Crystal & Symmetry & System & Theory & Remark & Result \\
\hline
trigonal diniobium nitride (Nb$_2$N) & P$\bar{3}$1m, no. 162 & vacancy-mediated migration of In, substitutional on the Nb site, paired with a Nb vacancy, chemical potentials limited by the elemental phases or spontaneous vacancy formation, competing compounds neglected & r2SCAN meta-GGA & this method missed its lab check; diffusion in real samples may be far faster & activation energy of diffusion with equilibrium vacancies (Nb-rich) 5.91 eV; activation energy of diffusion with equilibrium vacancies (N-rich) 4.33 eV \\
Ti2CN & I41/amd & Mn migration by the vacancy mechanism, an ordered alloy, on Ti's site, paired with a vacancy of Ti & r2SCAN meta-GGA & this method missed its lab check; diffusion in real samples may be far faster & activation energy of diffusion with equilibrium vacancies (against bulk Ti) 9.55 eV \\
tetragonal Al$_3$Ru$_2$ & I4/mmm, no. 139 & vacancy-mediated migration of Ca, substitutional on the Ru site, paired with a Ru vacancy, chemical potentials limited by the elemental phases or spontaneous vacancy formation, competing compounds neglected & r2SCAN meta-GGA & this method missed its lab check; diffusion in real samples may be far faster & activation energy of diffusion with equilibrium vacancies (Ru-rich) 4.96 eV; activation energy of diffusion with equilibrium vacancies (Al-rich) 3.05 eV \\
tetragonal tungsten disilicide (WSi$_2$) & I4/mmm, no. 139 & vacancy-mediated migration of Sb, substitutional on the Si site, paired with a Si vacancy, chemical potentials limited by the elemental phases or spontaneous vacancy formation, competing compounds neglected & RPBE on r²SCAN geometries & the same calculation in r2SCAN missed its lab check; may not be converged with the cell's size; diffusion in real samples may be far faster & activation energy of diffusion with equilibrium vacancies (W-rich) 1.33 eV; activation energy of diffusion with equilibrium vacancies (Si-rich) 1.79 eV \\